{"formula": "trigonal AlInPAs", "sg": "#156", "xc": "HSE06 hybrid DFT", "remark": "doubtful: it includes the strain energy of another functional's geometry", "formation energy [eV/atom]": -0.5}
{"formula": "cubic Ni7V", "sg": "#225", "case": "+1% isotropic strain within the (001) plane", "xc": "DFT (PBEsol)", "density of states within about 0.2 eV of the Fermi level [states/eV per atom]": 1.269, "spin polarisation near the Fermi level [%]": -40.34, "largest spin moment on one atom [μB]": 0.610, "energy relative to the unstrained cell [meV/atom]": 1.454, "mean in-plane stress, positive in tension [GPa]": 2.417}
{"formula": "monoclinic InSbS2", "sg": "#12", "xc": "SOGGA", "lowest optical phonon at the zone centre (negative if imaginary) [cm⁻¹]": -52.83}
{"formula": "hexagonal Ni7Pd", "sg": "#187", "xc": "HSE06 hybrid DFT", "remark": "doubtful: the cell isn't fully relaxed", "formation energy [eV/atom]": -0.1}